DFT results

formula; symmetry; case; functional; H–O bond length at the defect [angstrom]; H···A distance (A = nearest acceptor faced by the defect H, here O) [angstrom]; total spin magnetic moment [Bohr magnetons]
α-SnO; P4/nmm; vacancy of Sn next to interstitial H, charge -1, C1 but nearly Cs symmetry; r2SCAN; 0.972; 2.349; 0